Within r2SCAN meta-GGA, YMnBi2 [P-3m1] is found to have a D<sub>calc</sub> of 8.28 g cm⁻³, an energy relative to competing phases of 104 meV atom⁻¹, an atomisation energy per atom of 3.46 eV/atom and a density of states at the Fermi level of 0.43 per eV per atom. Zn11Fe6Ti6O32 [R-3m] was studied in r2SCAN+U, where its bulk modulus B<sub>0</sub> equals 170 GPa. Within HSE06, as a correction to r2SCAN+rVV10, the (101) surface of TlCdO(OH)2F [P21] (remark: about 1.0 eV more on a face of like energy) is found to have an E<sub>vac</sub> − E<sub>VBM</sub> (HSE06) of 7.02 eV and an electron affinity χ of the lowest-energy surface calculated with HSE06 of 4.73 eV. Co2Ni5In [I4/mmm] was studied in r2SCAN meta-GGA (remark: the magnetic order is undecided), where its maximum local magnetic moment equals 2.07 Bohr magnetons, its spontaneous magnetization equals 0.80 T, its absolute value of the spin polarization at E<sub>F</sub> equals 52 % and its energy of the lowest non-ferromagnetic order relative to the ferromagnetic state equals 4 meV per magnetic atom. Within r2SCAN meta-GGA, Zr<sub>6</sub>Fe<sub>9</sub>Al<sub>2</sub>Si [#193] is found to have a rigidity modulus of 84 GPa and an E-modulus of 209 GPa. Within DFT-LDA, double perovskite Ba<sub>2</sub>LuNbO<sub>6</sub> is found to have a D<sub>calc</sub> of 7.51 g cm⁻³. Within optB86b-vdW, NaLi<sub>5</sub>MgTe<sub>4</sub> [#160] is found to have a D<sub>calc</sub> of 3.51 g cm⁻³ and an energy relative to competing phases of 27 meV atom⁻¹. Within HSE06 hybrid DFT, Ga<sub>24</sub>IrB<sub>7</sub>N<sub>32</sub> [#1] is found to have a magnetic moment per atom of 0.00 μ_B/atom. Within r2SCAN meta-GGA, ZnHfN2 [Pna21] is found to have a formation energy of -1.12 eV/atom. BaLa<sub>2</sub>O<sub>4</sub> [#227] (face: (1 0 0)) was studied in r2SCAN+rVV10, where its E<sub>surf</sub> of the energetically most favourable (100) termination equals 0.86 J/m2. Within r2SCAN+rVV10, the (11-21) ordered Hg<sub>0.8</sub>Cd<sub>0.2</sub>Te surface [#156] is found to have a surface energy γ of 0.27 J/m2. Within r2SCAN meta-GGA, the (211) facet of HoPd2Pb [Fm-3m] is found to have a surface energy γ of 1.18 J/m2. Within r2SCAN meta-GGA, La2PS [R-3m] is found to have a formation energy of -2.19 eV/atom. Within r2SCAN meta-GGA, Ca3MgO [Pm-3m] is found to have a magnetic moment per atom of 0.00 μ_B/atom. GdMg<sub>11</sub>TiSi<sub>11</sub>O<sub>36</sub> [#6] was studied in r2SCAN meta-GGA (remark: the magnetic order is undecided), where its magnetic moment per atom equals 0.10 μ_B/atom. Si<sub>2</sub>S<sub>3</sub> [#148] was studied in optB86b-vdW, where its D<sub>calc</sub> equals 2.23 g cm⁻³ and its energy relative to competing phases equals 24 meV atom⁻¹. Within r2SCAN meta-GGA, K<sub>2</sub>NaSrCaY<sub>3</sub>Mn<sub>4</sub>O<sub>16</sub> [#2] is found to have a formation energy of -2.68 eV/atom. Nb<sub>8</sub>Au<sub>3</sub>N<sub>4</sub> [#160] was studied in r2SCAN meta-GGA, where its cell volume per atom equals 14.6 A^3/atom. Within r2SCAN meta-GGA, Zn<sub>24</sub>Se<sub>6</sub>S<sub>17</sub> [#119] is found to have a magnetic moment per atom of 0.00 μ_B/atom. Within r2SCAN meta-GGA, the (11-23) Al<sub>3</sub>Si<sub>2</sub>AsS<sub>2</sub> surface [#156] (remark: perhaps lowered by a distortion) is found to have a surface energy γ of 0.82 J/m2. KBa<sub>15</sub>NpW<sub>7</sub>O<sub>40</sub> [#8] was studied in HSE06 hybrid DFT, where its cell volume per atom equals 15.5 A^3/atom. Within r2SCAN meta-GGA, the (20-3) Sc<sub>2</sub>Hf<sub>3</sub>Pt<sub>3</sub>Cu<sub>2</sub>Sn<sub>5</sub> surface [#5] is found to have a surface energy γ of 1.83 J/m2. Ta<sub>2</sub>FeOsAl<sub>2</sub> [#12] was studied in r2SCAN meta-GGA, where its magnetic moment per atom equals 0.41 μ_B/atom. the (100) LiAl<sub>2</sub>SbTe<sub>2</sub> surface [#119] was studied in r2SCAN+rVV10, where its IE (semilocal DFT) equals 5.36 eV and its electron affinity (semilocal DFT) equals 3.73 eV. Within r2SCAN meta-GGA, TiWN<sub>2</sub> [#44] is found to have a magnetic moment per atom of 0.00 μ_B/atom. Within r2SCAN meta-GGA, the (001) Ta<sub>2</sub>AlB<sub>2</sub> surface [#59] is found to have a surface energy γ of 1.65 J/m2. Within r2SCAN+rVV10, GdCd<sub>7</sub>Zn<sub>8</sub>AsTe<sub>7</sub>Se<sub>8</sub> [#8] is found to have a rigidity modulus of 16 GPa and an E-modulus of 43 GPa. lithium thioindate (LiInS<sub>2</sub>) [#33] (gap: HSE06) was studied in the Bethe-Salpeter equation (on r2SCAN's bands), where its BSE-calculated electron–hole binding energy of the lowest-lying spin-singlet exciton equals 0.205 eV, its energy separation from S<sub>1</sub> to the first bright excitonic state equals 0.000 meV, its energy of the first non-dark singlet exciton relative to the lowest singlet equals 0.000 meV, its total oscillator strength f<sub>tot</sub> of the first bright exciton equals 0.53 per nm³, its lowest bright exciton oscillator strength for optimally polarised light equals 1.6 per nm³ and its ΔE<sub>ST</sub> equals 50.3 meV. Within r2SCAN+U+rVV10, Ni<sub>2</sub>SnO<sub>4</sub> [#227] is found to have a bulk modulus B<sub>0</sub> of 190 GPa. Experimentally, Ag2S (P21/c) has a band gap of 1.1 eV (approximate value). Within HSE06 hybrid DFT, Ag2S [Cmcm] is found to have a calculated E<sub>g</sub> of 1.84 eV. Within r2SCAN+rVV10, the (0001) KXe<sub>34</sub>F surface [#187] is found to have a surface energy γ of 0.07 J/m2. Within r2SCAN+rVV10, HgZn15 [P-6m2] (face: (0 0 1)) is found to have an equilibrium crystal shape (ECS) flatness of 2, an elongation of the equilibrium crystal habit of 1, an equilibrium crystal shape (ECS) sphericity Ψ of 0.86 and a {0001} Wulff area fraction of 42 %.